Simulation summary

* Cl-covered Si(100) at 5.1 Cl atoms/nm², starting from the clean p(2×2) buckled-dimer surface, simulation cell with a 1.18 nm² cross-section parallel to the surface: r2SCAN+rVV10 (remark: from a provisional projection) ICOHP(Cl-Si), mean for added Cl bonded to 1 Si -7.19 eV, mean chlorine–silicon bond order (ICOBI) for added chlorine bound to 1 Si 0.91
* Si0.5Ge0.5(100)-2×1 with one H per dimer atom, post-replacement of 6.5 H/nm² with Cl, simulation cell with a 1.23 nm² cross-section parallel to the surface: r2SCAN+rVV10 (remark: from a provisional projection; one random arrangement of the alloy) ICOHP(Cl-Si), mean for added Cl bonded to 1 Si -7.47 eV, mean chlorine–silicon bond order (ICOBI) for added chlorine bound to 1 Si 0.94
* a rearranged form of amorphous Si3N4 with NH2 and NH, after replacing 1.7 NH2 per nm² by Cl, 1.16 nm² cell: r2SCAN+rVV10 (remark: from a provisional projection; one patch of a glass that a learned potential made) ICOHP(Cl-Si), mean for added Cl bonded to 1 Si -6.75 eV, mean chlorine–silicon bond order (ICOBI) for added chlorine bound to 1 Si 0.77
* initially clean, siloxane-terminated α-quartz SiO2(0001) with 0.7 O/nm² replaced by Cl (2 Cl per O), simulation cell with a 1.44 nm² cross-section parallel to the surface: r2SCAN+rVV10 (remark: from a provisional projection) ICOHP(Cl-Si), mean for added Cl bonded to 1 Si -8.45 eV, mean chlorine–silicon bond order (ICOBI) for added chlorine bound to 1 Si 0.90
* 4H-SiC(0001), with one H on each top Si atom, after adsorbing 4.1 HCl per nm², 0.98 nm² cell: r2SCAN+rVV10 (remark: a rebuilt layer, which a real surface needn't reach; from a provisional projection; on the hexagonally stacked one of this polytype's two terraces) ICOHP(Cl-Si), mean for added Cl bonded to 1 Si -7.38 eV, mean chlorine–silicon bond order (ICOBI) for added chlorine bound to 1 Si 0.87